DFT results

SiO<sub>2</sub>(101) (α-cristobalite, OSiMe3: 2.4 nm⁻², OH: 2.4 nm⁻²), C atom (in a molecule with no bond to the surface; bonded to 3 H and O; one of 3 alike) of intact adsorbed SiPh(OMe)3, coverage = 0.61/nm2
functional: r²SCAN ΔSCF on r²SCAN+rVV10 geometries
remark: its lab check passed, but had no case like this; one of several forms of this termination
core-level C 1s binding energy (from the vacuum level of the adsorbate-free surface, calibrated to one measured line): 291.38 eV